Simulation summary

1. triclinic BiSbTe3 in P1, No. 1, neutral Bi-site vacancy (site 1 of 3), 30-atom cell, from the pure elements: r2SCAN+D3(BJ) (remark: doubtful: it includes the strain energy of another functional's geometry) formation energy E_f 1.75 eV
2. ZrSi2-type hafnium digermanide: DFT-PBEsol ΔEf -0.57 eV per atom
3. Tl4SeS3 in Fmm2: rev-vdW-DF2 ΔEf -0.32 eV per atom
4. In2Al3PAs4 in Imm2: DFT-PBE (remark: doubtful: it includes the strain energy of another functional's geometry) ΔEf -0.39 eV per atom
5. tetragonal cadmium aluminate in I41/amd, No. 141, substitutional Tl impurity at the Cd site, 1 in 4: r2SCAN+D3(BJ) (remark: doubtful: it includes the strain energy of another functional's geometry) energy of substitution 2.62 eV
6. trigonal Cd3Mg3SeTe5 in P3m1, No. 156, substitutional In impurity at the Cd site (site 2 of 3), 11.1% In: DFT-PBE (remark: doubtful) total spin magnetic moment of the cell 0.334 μB, max. atomic spin moment ms 0.070 μB
7. half-Heusler BiLuPt: DFT-PBE atomic volume 24.8 Å³/atom
8. rhombohedral CNNbZr in R3m, No. 160: DFT-PBEsol density of states N(E) averaged over approximately EF ± 0.2 eV 0.326 states/eV per atom, Fermi velocity averaged over the Fermi surface 6.778 10⁵ m/s
9. (110) orthorhombic germanium dioxide surface in C2221, No. 20, 13.2 Å film: DFT-PBEsol average distance from each atom to its closest neighbor 1.721 Å, film thickness (nucleus to nucleus) 12.56 Å, shortest interatomic contact 1.647 Å
10. Mg2SnGeO6 in R3, neutral Sn vacancy, 40-atom cell, from the pure elements: revPBE+D3 (remark: doubtful: it includes the strain energy of another functional's geometry) formation energy E_f 10.86 eV
11. rhombohedral BiCl12Cs4Nb in R-3m, No. 166: DFT-PBE atomic volume 37.3 Å³/atom
12. rhombohedral ordered InP0.5As0.5 in R-3m, No. 166, substitutional Si impurity at the As site, 14.3% Si: DFT-PBEsol density of states N(E) averaged over approximately EF ± 0.4 eV 0.460 states/eV per atom